formula	symmetry	system	functional	remark	result
ScAg2Zn	Fm-3m	-	PBEsol	without LO-TO splitting	highest zone-center phonon 226 cm⁻¹
NaS8	Cm	at 1.5 gigapascals	OFR2	-	calculated band gap 0.0 eV